DFT results

* RuCoAl2 (space group P4/mmm), -1% uniaxial strain along [110]: r2SCAN density of states within about 0.2 eV of the Fermi level 0.432 states/eV per atom, mean Fermi velocity 5.342 10⁵ m/s
* NbCo intermetallic (space group Pm-3m), +1% uniaxial strain along [111], other dimensions held: AM05 net magnetic moment 0.00 μB per atom
* InAlSb2 (space group P-4m2), -1.5% biaxial strain in the (001) plane: revPBE calculated band gap 0.72 eV
* lead bismuth zirconium oxide (PbBi₂ZrO₆) (space group Pmm2): TPSS mean electron effective mass 0.55 electron masses
* Er4Fe5Co3 (space group P-6m2): PBE volume 15.6 Å³ per atom
* NbMo₂CN₂ (space group P-6m2): PET-OMat-S (machine-learned potential) lowest optical phonon at the zone centre (negative if imaginary) 161.3 cm⁻¹
* ordered BeI₁.₂₅Br₀.₇₅ (space group P1), -0.5% biaxial strain in the (001) plane: LDA hole mass (harmonic mean over directions) 2.979 m_e
* Zn6SSe4Te (space group P3m1): HSE06 calculated smallest direct gap 1.409 eV